First-principles data

At the LAK on r²SCAN geometries level, an H atom (neighbours In at 2.06 Å (which has 5 O), In at 2.08 Å (5 O); nearest O at 2.32 and 2.48 Å) at interstitial H (charge -1; as H on metal; nearest metals In at 2.1 Å, In at 2.1 Å, Zn at 2.7 Å, Ga at 2.7 Å and In at 2.7 Å) in a-InGaZnO$_{4}$ (remark: such values missed their lab check, which had only other elements; a learned potential made the glass; usually not the lowest form at this charge) shows a quadrupole coupling C_Q of ²H of 0.025 MHz and a field-gradient asymmetry η of 0.58.